DFT results

Within r²SCAN+U, Ca2CuIrO6 (C2/m) is found to have an average Bader volume of Ca of 11.7 Å^3, an average Bader volume of Cu of 9.3 Å^3, an average Bader volume of Ir of 10.5 Å^3 and an average Bader volume of O of 12.5 Å^3.

CoZr5 (Cm) was studied in r²SCAN, where its average Bader volume of Zr equals 21.2 Å^3 and its average Bader volume of Co equals 20.7 Å^3.

Within r²SCAN, Al2BaZn (R3m) is found to have an average Bader volume of Ba of 31.1 Å^3, an average Bader volume of Zn of 26.4 Å^3 and an average Bader volume of Al of 23.4 Å^3.

CaCuPuSe3 (Cmcm) was studied in r²SCAN, where its average Bader volume of Ca equals 14.7 Å^3, its average Bader volume of Cu equals 14.5 Å^3, its average Bader volume of Pu equals 20.8 Å^3 and its average Bader volume of Se equals 31.7 Å^3.

GaSr6Zn5 (Cmmm) was studied in r²SCAN, where its average Bader volume of Sr equals 21.9 Å^3, its average Bader volume of Zn equals 36.1 Å^3 and its average Bader volume of Ga equals 39.7 Å^3.

Within r²SCAN, AuSc2Zn2 (Cm) is found to have an average Bader volume of Sc of 11.8 Å^3, an average Bader volume of Au of 29.2 Å^3 and an average Bader volume of Zn of 19.5 Å^3.

Ge3La2Pd4Sn (P-4m2) was studied in r²SCAN, where its average Bader volume of La equals 22.0 Å^3, its average Bader volume of Pd equals 20.7 Å^3, its average Bader volume of Sn equals 20.8 Å^3 and its average Bader volume of Ge equals 18.4 Å^3.

Within r²SCAN+U, CeCmV2O8 (I-4m2) is found to have an average Bader volume of Ce of 16.9 Å^3, an average QTAIM atomic volume of Cm of 16.6 Å^3, an average Bader volume of V of 7.5 Å^3 and an average Bader volume of O of 15.7 Å^3.

Within r²SCAN+rVV10, BaSbSr (F-43m) is found to have an average Bader volume of Ba of 34.5 Å^3, an average Bader volume of Sr of 26.3 Å^3 and an average Bader volume of Sb of 67.5 Å^3.

CaRu2Sb2 (I4/mmm) was studied in r²SCAN, where its average Bader volume of Ca equals 14.9 Å^3, its average Bader volume of Ru equals 21.4 Å^3 and its average Bader volume of Sb equals 25.4 Å^3.

MgFeRh2 (Fm-3m) was studied in r²SCAN, where its average Bader volume of Mg equals 4.8 Å^3, its average Bader volume of Fe equals 11.2 Å^3 and its average Bader volume of Rh equals 19.7 Å^3.

TmNiSi2 (Cmcm) was studied in r²SCAN, where its average Bader volume of Tm equals 14.6 Å^3, its average Bader volume of Ni equals 14.8 Å^3 and its average Bader volume of Si equals 16.6 Å^3.

Hf3O10Sr4 (Cmce) was studied in r²SCAN, where its average Bader volume of Sr equals 17.0 Å^3, its average Bader volume of Hf equals 9.7 Å^3 and its average Bader volume of O equals 14.6 Å^3.

Within r²SCAN+U, MgNiO9Ti3Zn (P3) is found to have an average Bader volume of Mg of 4.7 Å^3, an average Bader volume of Zn of 8.8 Å^3, an average Bader volume of Ni of 8.9 Å^3, an average Bader volume of Ti of 6.9 Å^3 and an average Bader volume of O of 12.3 Å^3.

CaNi3(CO3)4 (R32) was studied in r²SCAN+U, where its average Bader volume of Ca equals 11.9 Å^3, its average Bader volume of Ni equals 8.9 Å^3, its average Bader volume of C equals 2.9 Å^3 and its average Bader volume of O equals 12.5 Å^3.

Within r²SCAN, Ca5In6 (Immm) is found to have an average Bader volume of Ca of 15.7 Å^3 and an average Bader volume of In of 39.5 Å^3.